Calculated properties

Ga6GeAs4Se5 (space group #5) was studied in DFT-HSE06, where its calculated band gap equals 1.5 eV.
BeSnO3 (space group Cmcm) was studied in DFT-r2SCAN, where its calculated band gap equals 2.9 eV.
Within DFT-HSE06, Y3Al3Cr2O12 (yttrium aluminum chromium oxide) (space group #230) is found to have a calculated band gap of 5.0 eV.
orthorhombic PZO was studied in r²SCANh, where its calculated band gap equals 3.9 eV.